Mg$_{22}$SnTe$_{24}$ (Amm2)
functional: DFT-r2SCAN
incompressibility: 34 GPa

tetragonal ZrOS, (0 0 1) surface
functional: r²SCAN+rVV10
surface formation energy: 0.7 J/m^2